DFT results

NbTiO₄ [#113] by MACE-MPA-0 (machine-learned potential) → modulus of rigidity (Hill average) 73.95 GPa, Hill-averaged Young's modulus 197.0 GPa, C11 250.8 GPa, C12 170.7 GPa, C13 154.1 GPa, C33 300.8 GPa
NbTaNa₂O₆ [#123] by DFT-PBEsol → modulus of rigidity (Hill average) 112.3 GPa, Hill-averaged Young's modulus 283.8 GPa, C11 341.7 GPa, C12 186.2 GPa, C13 73.34 GPa, C33 455.8 GPa